Calculated properties

Boltzmann equation in PBEsol run on alpha-AlF3 in R-3c, temperature: 300 finished: mean lattice thermal conductivity at 300 K by the Boltzmann equation in PBEsol = 16.74 W/(m K), lattice thermal conductivity in its worst direction at 300 K by the Boltzmann equation in PBEsol = 15.24 W/(m K), ratio of the best direction's lattice thermal conductivity to the worst's at 300 K by the Boltzmann equation in PBEsol = 1.29, mean width of the phonons, as a share of their frequency, at 300 K by the Boltzmann equation in PBEsol = 1.29 %, share of the lattice thermal conductivity that is tunnelling between modes at 300 K by the Boltzmann equation in PBEsol = 3.53 % [experiment: AlF3 (phase not stated): thermal conductivity = 0.31 W/(m K) (cross-plane, 0.194-0.544 um film on sapphire)]
Boltzmann equation in PBEsol run on wurtzite GeSi, temperature: 300 finished: mean lattice thermal conductivity at 300 K by the Boltzmann equation in PBEsol = 93.29 W/(m K), lattice thermal conductivity in its worst direction at 300 K by the Boltzmann equation in PBEsol = 83.83 W/(m K), ratio of the best direction's lattice thermal conductivity to the worst's at 300 K by the Boltzmann equation in PBEsol = 1.17, mean width of the phonons, as a share of their frequency, at 300 K by the Boltzmann equation in PBEsol = 0.19 %, share of the lattice thermal conductivity that is tunnelling between modes at 300 K by the Boltzmann equation in PBEsol = 0.04 %
Boltzmann equation in PBEsol run on Ag2CdGeS4 in I-42m, temperature: 300 finished: mean lattice thermal conductivity at 300 K by the Boltzmann equation in PBEsol = 0.83 W/(m K), lattice thermal conductivity in its worst direction at 300 K by the Boltzmann equation in PBEsol = 0.75 W/(m K), ratio of the best direction's lattice thermal conductivity to the worst's at 300 K by the Boltzmann equation in PBEsol = 1.16, mean width of the phonons, as a share of their frequency, at 300 K by the Boltzmann equation in PBEsol = 4.38 %, share of the lattice thermal conductivity that is tunnelling between modes at 300 K by the Boltzmann equation in PBEsol = 16.12 %